## WO2(C3H3O4)2(OH)⁻ (aq), distorted octahedral, singlet, ligand bound by 3 carboxyl O, protonated at carboxyl O ×2; ligand, in any protonation state: malonate
B3LYP-D4/C-PCM with no outer waters results
largest harmonic wavenumber: 3669 1/cm

## aqueous [BaBr(H2O)7]⁺, distorted dodecahedral, singlet
B3LYP-D4/C-PCM with no outer waters results
largest harmonic wavenumber: 3850 1/cm

## aqueous [VO(C2H6O7P2)(H2O)3], distorted octahedral, doublet, ligand bound by 2 phosphoryl O, protonated at alcohol O and phosphoryl O ×2; ligand, in any protonation state: 1-hydroxyethane-1,1-diphosphonate
B3LYP-D4/C-PCM with no outer waters results
largest harmonic wavenumber: 3808 1/cm

## [Ge(H3SiO4)(H2O)3]+ in aqueous media, seesaw, singlet, ligand bound by 1 O, protonated at O ×3; ligand, in any protonation state: silicate
B3LYP-D4/C-PCM with no outer waters results
largest harmonic wavenumber: 3829 1/cm

## [Ga(C6H6NO6)(H2O)2](aq), octahedral, singlet, ligand bound by 1 amine N and 3 carboxyl O; ligand, in any protonation state: nitrilotriacetate
B3LYP-D4/C-PCM with no outer waters results
largest harmonic wavenumber: 3808 1/cm

## [PtBr(H2O)3]+ in aqueous media, square planar, spin multiplicity 1
B3LYP-D4/C-PCM with no outer waters results
largest harmonic wavenumber: 3775 1/cm

## Sb(C6H4O7)(H2O)2⁻ (aq), roughly square pyramidal, singlet, ligand bound by 1 alcohol O and 2 carboxyl O; ligand, in any protonation state: citrate
B3LYP-D4/C-PCM with no outer waters results
largest harmonic wavenumber: 3818 1/cm

## aqueous [Ce(C2H5O7P2)(H2O)6], dodecahedral, doublet, ligand bound by 2 phosphoryl O, protonated at alcohol O and phosphoryl O; ligand, in any protonation state: 1-hydroxyethane-1,1-diphosphonate
B3LYP-D4/C-PCM with no outer waters results
largest harmonic wavenumber: 3840 1/cm

## [WF3(OH)(H2O)2](aq), triplet state, octahedral geometry
B3LYP-D4/C-PCM with no outer waters results
largest harmonic wavenumber: 3806 1/cm

## [WO2(C2HO4)2(C2H2O4)(H2O)](aq), distorted octahedral, singlet, ligand bound by 3 carboxyl O, protonated at carboxyl O ×4; ligand, in any protonation state: oxalate
B3LYP-D4/C-PCM with no outer waters results
largest harmonic wavenumber: 3798 1/cm

## [Ti(C4H3O5)(OH)3]2− in water, distorted octahedral, singlet, ligand bound by 1 alcohol O and 2 carboxyl O; ligand, in any protonation state: L-malate
B3LYP-D4/C-PCM with no outer waters results
largest harmonic wavenumber: 3817 1/cm